Computed values

When the gas-phase reaction PtF$_{6}$ + HI → PtF$_{5}$I + HF is calculated with ωB97M-V//ωB97X-D3(BJ) (remark: this method missed its lab check on activation energies; one step's saddle wasn't found in DFT; strong spin-orbit coupling is left out), the ΔH$_{TS}$ (T = 298 K, triplet, step 2/2, rel. to separated reactants) is -200.9 kJ/mol.
When the etch step (*Si)SiI3 + HF(g) → *SiH + SiI3F(g) (HF breaking the last Si-Si back bond) on Si(111) surface with each topmost Si atom bonded to one H atom (periodic slab with a lateral area of 1.15 nm²) is calculated with HSE06-D3(BJ)//r2SCAN+rVV10 with a ωB97M-V cluster correction (remark: r2SCAN+rVV10 missed its lab check on barriers; a lower path may exist), the E(TS) − E(adsorbed reactants) is 2.26 eV, the ΔE$_{TS}$ vs. isolated reactants is 2.07 eV and the E$_{a}$,rev (from adsorbed products) is 3.21 eV.